DFT results

| Compound | Space group | Functional | Remark | Result |
|---|---|---|---|---|
| Rb2K3AgP2 | P63/mmc | r2SCAN+rVV10 | - | m<sub>e</sub>* 0.28 m₀ |
| NaLaCu2F8 | I422 | r2SCAN+U | - | mean atoms-in-molecules (AIM) basin volume for Na 8.2 Å³; mean atoms-in-molecules (AIM) basin volume for La 17.4 Å³; mean atoms-in-molecules (AIM) basin volume for Cu 10.4 Å³; mean atoms-in-molecules (AIM) basin volume for F 14.1 Å³ |
| BiZr<sub>2</sub> | I4/mmm | r2SCAN | - | mean atoms-in-molecules (AIM) basin volume for Zr 19.1 Å³; mean atoms-in-molecules (AIM) basin volume for Bi 33.3 Å³ |
| Pd<sub>8</sub>V<sub>2</sub>Ge | Immm | r2SCAN | - | Fermi-level DOS projected onto V 3d orbitals (per eV per V atom) 1.92; Fermi-level DOS projected onto Pd 4d orbitals (per eV per Pd atom) 0.30; Fermi-level DOS projected onto Ge 4s orbitals (per eV per Ge atom) 0.049; Fermi-level DOS projected onto Ge 4p orbitals (per eV per Ge atom) 0.16 |
| Zr3SnC | Cmcm | r2SCAN | metallic, and in good metals electrons carry most of the heat | bulk/shear modulus ratio 1.72; longitudinal sound velocity 5.78 km/s; transverse speed of sound 3.31 km/s; v<sub>m</sub> 3.68 km/s; Debye temp. 410 K; amorphous limit of the lattice thermal conductivity 0.97 W/(m K) |
| potassium triniobate (KNb<sub>3</sub>O<sub>8</sub>) | Cmcm | r2SCAN shifted to the HSE06 gap | - | index of refraction along a at a wavelength of 589 nm 2.01; refractive index for 589 nm light polarised parallel to the b-axis 2.02; refractive index along the c axis at 589 nm 2.10 |
| AgLiK<sub>2</sub>Cl<sub>4</sub> | Imma | HSE06 | - | computed E<sub>gap</sub> 4.65 eV |
| Ba2Zn3 | Immm | r2SCAN | - | average Bader charge of Ba 1.05 e; average Bader charge of Zn -0.70 e |
| V<sub>3</sub>C | Pmmn | r2SCAN | - | average Bader charge of V 0.63 e; average Bader charge of C -1.89 e |
| ThLiAsO | P4/nmm | r2SCAN | - | electron effective mass m<sub>n</sub>* (density of states) 0.75 m₀; effective density of states in the conduction band at 300 K 1.6e+19 cm^-3; spacing of the two lowest CBs 0.50 eV; valence-band hole effective mass 0.35 m₀; m<sub>h</sub>* (DOS) 0.91 m₀; N<sub>v</sub> at 300 K 2.2e+19 cm^-3 |
| SnK<sub>4</sub>As<sub>2</sub>F<sub>14</sub> | P-1 | r2SCAN | - | E<sub>hull</sub> 0.0 meV atom⁻¹; crystal binding energy relative to isolated atoms 3.93 eV atom⁻¹; mass per unit volume 3.42 g cm⁻³; heat of formation with spin-orbit effects included -2.753 eV atom⁻¹ |
| YF3 | P63/m | r2SCAN | - | average Bader charge of Y 2.42 e; average Bader charge of F -0.81 e |
| C<sub>7</sub>H<sub>11</sub>NO<sub>4</sub>S | P-1 | HSE06 | - | computed E<sub>gap</sub> 5.21 eV |
| Zn<sub>5</sub>Au<sub>6</sub>Cu | Cmmm | r2SCAN | - | real part ε<sub>1</sub> of the complex permittivity for 633 nm light -14; Im(ε) at 633 nm 5.0 |
| Sn<sub>2</sub>Ag<sub>4</sub>Te<sub>5</sub> | R-3m | r2SCAN+rVV10 | metallic, and in good metals electrons carry most of the heat | bulk/shear modulus ratio 5.72; longitudinal sound velocity 3.00 km/s; transverse speed of sound 1.13 km/s; v<sub>m</sub> 1.28 km/s; Debye temp. 124 K; amorphous limit of the lattice thermal conductivity 0.31 W/(m K) |
| Ga<sub>2</sub>Zn<sub>4</sub>Sc<sub>3</sub> | C2/m | r2SCAN | - | second-order elastic constant C<sub>46</sub> -5.1 GPa |
| Zr3Te2S4 | P3m1 | r2SCAN+rVV10 | - | R(450 nm) 30 %; R(550 nm) 28 %; R(633 nm) 33 %; R(650 nm) 36 % |
| Pd<sub>2</sub>MgBa | Pmmn | r2SCAN | - | Mg quadrupolar coupling magnitude 9.56 MHz; highest-frequency Mg NQR line 2.84 MHz; EFG V<sub>zz</sub> (Pd) 6.49 ×10²¹ V/m²; asymmetry parameter η of the Pd EFG tensor 0.24; Pd quadrupolar coupling magnitude 104 MHz; highest-frequency Pd NQR line 30.7 MHz |
| Ga<sub>2</sub>Mg<sub>2</sub>CaBa | P-3m1 | r2SCAN | - | unscreened free-carrier plasma energy ħω_p 3.13 eV; smallest eigenvalue of the unscreened plasma frequency tensor 2.78 eV; energy of the lowest plasmon mode 10.75 eV; absorptance averaged over the solar spectrum in the opaque limit 46 %; visible light transmission (VLT) through a 10 nm film 30 %; hyperbolic bandwidth 0.00 eV |
| AcLiNH | P4/nmm | r2SCAN | - | m<sub>h</sub> (∥ ab) 0.43 m₀; c-axis hole mass m<sub>h</sub>,c 19 m₀ |
| Ir<sub>2</sub>ScSi<sub>2</sub> | I4/mmm | r2SCAN | - | 400–700 nm absorption cross section per volume of a sphere in water in the small-particle limit 17 μm²/μm³; 700–1350 nm absorption cross section per volume of a sphere in water in the small-particle limit 5.6 μm²/μm³ |
| Zn<sub>2</sub>AgTi | Fm-3m | r2SCAN | - | mean atoms-in-molecules (AIM) basin volume for Ti 11.6 Å³; mean atoms-in-molecules (AIM) basin volume for Ag 18.8 Å³; mean atoms-in-molecules (AIM) basin volume for Zn 15.3 Å³ |
| Sc2AgAu | Fm-3m | r2SCAN | metallic, and in good metals electrons carry most of the heat | bulk/shear modulus ratio 2.66; longitudinal sound velocity 4.32 km/s; transverse speed of sound 2.16 km/s; v<sub>m</sub> 2.42 km/s; Debye temp. 268 K; amorphous limit of the lattice thermal conductivity 0.66 W/(m K) |
| Zn<sub>2</sub>MgBaSi<sub>2</sub> | P-3m1 | r2SCAN | - | per-atom electron population of the occupied Ba(5p) states 6.0; band center ε_5p − E<sub>F</sub> of occupied Ba states -13.76 eV; per-atom electron population of the occupied Zn(3d) states 10; band center ε_3d − E<sub>F</sub> of occupied Zn states -7.90 eV; per-atom electron population of the occupied Si(3p) states 4.2; band center ε_3p − E<sub>F</sub> of occupied Si states -2.65 eV |
| In<sub>4</sub>AtBr<sub>3</sub> | Cmmm | r2SCAN+rVV10 | - | EFG V<sub>zz</sub> (At) 3.41 ×10²¹ V/m²; asymmetry parameter η of the At EFG tensor 0.70 |
| Sr<sub>3</sub>LaC<sub>2</sub>N<sub>4</sub>F<sub>5</sub> | Cm | r2SCAN | - | EFG V<sub>zz</sub> (La) -5.23 ×10²¹ V/m²; asymmetry parameter η of the La EFG tensor 0.89; La quadrupolar coupling magnitude 26.1 MHz; highest-frequency La NQR line 5.11 MHz; EFG V<sub>zz</sub> (C) -4.17 ×10²¹ V/m²; asymmetry parameter η of the C EFG tensor 0.03 |
| SnAg<sub>2</sub> | C2/m | r2SCAN | - | resistivity × MFP, worst axis 14.2 ×10⁻¹⁶ Ω m² |
| CuPd<sub>2</sub>Rh | P4/mmm | r2SCAN | - | hyperbolic bandwidth 0.00 eV; avg. Im ε<sub>inter</sub> for λ from 800 to 2500 nm 58 |
| Tl<sub>2</sub>LiCl<sub>3</sub> | Pnma | r2SCAN+rVV10 | - | average Bader charge of Li 0.90 e; average Bader charge of Tl 0.74 e; average Bader charge of Cl -0.79 e |
| CuFr<sub>2</sub>Cl<sub>5</sub> | I4mm | r2SCAN+rVV10 shifted to the HSE06 gap | - | ordinary refractive index at 589 nm 0.14; refractive index along the c axis at 589 nm 1.05 |
| MoWTe<sub>2</sub>S<sub>2</sub> | P-6m2 | r2SCAN+rVV10 | - | mean atoms-in-molecules (AIM) basin volume for W 13.7 Å³; mean atoms-in-molecules (AIM) basin volume for Mo 15.2 Å³; mean atoms-in-molecules (AIM) basin volume for Te 27.7 Å³; mean atoms-in-molecules (AIM) basin volume for S 22.4 Å³ |
| Tl2PbCu2Br6 | C2/m | r2SCAN+rVV10 | - | E<sub>hull</sub> 81 meV atom⁻¹; crystal binding energy relative to isolated atoms 2.96 eV atom⁻¹; mass per unit volume 5.83 g cm⁻³; heat of formation with spin-orbit effects included -0.636 eV atom⁻¹ |